Calculated properties

EV93 run on VPd5Cu4 (P4/mmm), (101) surface, 11.8 Å film finished: electronic DOS in a window of about ±0.2 eV centered on the Fermi energy = 0.619 states/eV per atom, spin polarization ratio near the Fermi energy = 12.57 %, largest single-site spin moment (m_max) = 1.555 Bohr magnetons
HSE06 hybrid DFT run on TiMo₂Al₂, (100) slab, about 10 Å thick (on the ordered crystal's own axes) finished: electronic DOS in a window of about ±0.2 eV centered on the Fermi energy = 0.416 states/eV per atom
rev-vdW-DF2 run on ScZr₈, (001) slab, about 9 Å thick, with Hf for the outermost Sc finished: electronic DOS in a window of about ±0.2 eV centered on the Fermi energy = 1.935 states/eV per atom
r2SCAN meta-GGA run on Mn₂FePdNi₂ (P4mm, No. 99) finished: electronic DOS in a window of about ±0.2 eV centered on the Fermi energy = 0.460 states/eV per atom, spin polarization ratio near the Fermi energy = -41.60 %, largest single-site spin moment (m_max) = 3.970 Bohr magnetons
r2SCAN+rVV10 run on NbCr(110) surface (Pm3̄m, No. 221), 4.3 Å film finished: electronic DOS in a window of about ±0.2 eV centered on the Fermi energy = 1.005 states/eV per atom, spin polarization ratio near the Fermi energy = -22.88 %, largest single-site spin moment (m_max) = 2.520 Bohr magnetons
r2SCAN+SOC run on Sr₂Ca₆Ir(111) surface (Fm3̄m, No. 225), 6.5 Å film (remark: doubtful) finished: electronic DOS in a window of about ±0.2 eV centered on the Fermi energy = 0.869 states/eV per atom
DFT (PBEsol) run on Ca₅PdAu₄, (110) slab, about 8 Å thick, with Li for the outermost Au finished: electronic DOS in a window of about ±0.2 eV centered on the Fermi energy = 0.792 states/eV per atom
MVS run on TiMo2 (I4/mmm), (110) surface, 8.8 Å film finished: electronic DOS in a window of about ±0.2 eV centered on the Fermi energy = 0.818 states/eV per atom
HISS run on Y₃AgZn₂ (P4/mmm, No. 123) finished: electronic DOS in a window of about ±0.2 eV centered on the Fermi energy = 0.567 states/eV per atom
HSE06 hybrid DFT run on BaInGa2Ge (C2), (100) surface, 9.7 Å film (remark: doubtful) finished: electronic DOS in a window of about ±0.2 eV centered on the Fermi energy = 0.269 states/eV per atom
r2SCAN meta-GGA run on La₃Mn₂N₅(010) surface (Immm, No. 71), 3.7 Å film (remark: not the ground state) finished: electronic DOS in a window of about ±0.2 eV centered on the Fermi energy = 0.328 states/eV per atom, spin polarization ratio near the Fermi energy = 41.09 %, largest single-site spin moment (m_max) = 2.755 Bohr magnetons
DFT (PBEsol) run on V₃Ru(001) surface (Cmcm, No. 63), 10.4 Å film finished: electronic DOS in a window of about ±0.2 eV centered on the Fermi energy = 0.962 states/eV per atom
DFT (PBEsol) run on La₈PtAu₂(110) surface (C2/m, No. 12), 15.0 Å film finished: electronic DOS in a window of about ±0.2 eV centered on the Fermi energy = 1.248 states/eV per atom
DFT (PBEsol) run on La₃CoGa₃Ge₂(101̄0) surface (P6̄2m, No. 189), 18.6 Å film finished: electronic DOS in a window of about ±0.2 eV centered on the Fermi energy = 0.526 states/eV per atom, largest single-site spin moment (m_max) = 0.000 Bohr magnetons, spin polarization ratio near the Fermi energy = 3.48 %
HSE12 run on La₃RhAu, (110) slab, about 12 Å thick (on the ordered crystal's own axes), with Lu for the outermost La finished: electronic DOS in a window of about ±0.2 eV centered on the Fermi energy = 0.739 states/eV per atom
optPBE-vdW run on Y₆RuGa₂ (P6̄2m, No. 189) finished: electronic DOS in a window of about ±0.2 eV centered on the Fermi energy = 1.165 states/eV per atom